Computed values

| crystal | symmetry | system | theory | remark | result |
|---|---|---|---|---|---|
| clean RuAl(110) slab | - | I atom (bonded to Ti, and to Ru of the surface) of intact adsorbed TiI4, coverage 1.00 per nm² | r2SCAN ΔSCF on r2SCAN+rVV10 geometries | its lab check passed, but had no case like this; partly dissociated, with a bond stretched by over 18%; at best metastable, as a reacted form is lower | BE(I 3d5/2) relative to the Fermi edge with single-line experimental calibration 619.48 eV |
| α-quartz O2Si | P3221 | O vacancy, net spin 0 μB at charge +2 and 1 μB at charge +1 | HISS | one charge is never the lowest (negative U) | configuration coordinate displacement ΔQ for the +2/+1 transition 4.21 amu^½ Å; ΔR_max between charge states +2 and +1 0.63 angstrom |
| clean Rh(111) | - | W atom (in C5O5W; bonded to 5 C and O, and to 3 Rh of the surface) of the adsorbed product of the step W(CO)5* → W(CO)4* + CO* (earlier: W(CO)6 dissociates at its bond to CO), coverage 1.01 per nm² | RPBE ΔSCF on r2SCAN+rVV10 geometries | its lab check passed, but had no case like this; its calibration, in a metal, may not carry over; the product may have lower forms; less sure for a transition metal in a compound | BE(W 4f7/2) relative to the Fermi edge with single-line experimental calibration 31.20 eV |
| gaseous SiMe2(NiPr2) | - | name: (diisopropylamido)dimethylsilicon | r2SCAN-D4//ωB97X-D3(BJ) | not checked against measurements | IE_v 6.17 eV; adiabatic ionization energy (AIE) 5.29 eV; vertical electron affinity 0.01 eV; adiabatic electron affinity E_ea 0.78 eV; negative-ion vertical detachment energy 1.41 eV |